{"compound": "CeNiC2", "space_group": "Amm2", "method": "vdW-DF-cx", "C33 [GPa]": 254, "C44 [GPa]": 112, "C66 [GPa]": 66.3}
{"compound": "thorium(IV) nitride", "space_group": "R-3m", "expt.": "formation enthalpy -1300 kJ/mol (298 K)", "method": "HSEsol", "E_f [eV/atom]": -1.8}